HSE06 on r2SCAN geometries gives an O atom (neighbours Zn at 1.93 Å (which has 3 O), Zn at 2.00 Å (4 O), Zn at 2.01 Å (4 O), Zn at 2.01 Å (4 O); 2.21 Å from the defect) at an O vacancy (charge +1; the missing O was bonded to 1 In and 3 Zn; nearest metals In at 1.6 Å, Zn at 2.0 Å, Zn at 2.2 Å, Zn at 2.6 Å and Zn at 3.0 Å) in amorphous InGaZnO_x (In/Ga/Zn molar ratio 5/1/6) (remark: not checked against measurements; a learned potential made the glass; this form is never the stable one in HSE06) a ¹⁷O isotropic hyperfine coupling constant of -61.0 MHz, a ¹⁷O hyperfine principal value (smallest in magnitude) of -50.4 MHz, a ¹⁷O hyperfine coupling Ayy (intermediate-magnitude principal value) of -50.7 MHz and a largest-magnitude principal value of the ¹⁷O hyperfine tensor of -82.0 MHz.